DFT results

Calculations on the initial uptake of tricarbonyl(2,3-dimethylbutadiene)ruthenium with no inhibitor on bare Ru(0001) versus amorphous HfO2 with 6.7 OH per nm² (precursor at 10 Pa) with transition-state theory on optB88-vdW//r²SCAN+rVV10 (no better than guessing on published processes) (remark: r2SCAN+rVV10 missed its lab check on sticking probabilities; first steps on ideal surfaces, not a film's selectivity; one patch of a glass that a learned potential made; this approach missed its lab check on selectivity; uptake on HfO2 may be too low; uptake on Ru(0001) may be too high) yield an orders of magnitude by which uptake on Ru(0001) is faster than on HfO2 at 150 °C of 12.5, an orders of magnitude by which uptake on Ru(0001) is faster than on HfO2 at 250 °C of 11.1 and an orders of magnitude by which uptake on Ru(0001) is faster than on HfO2 at 350 °C of 10.1.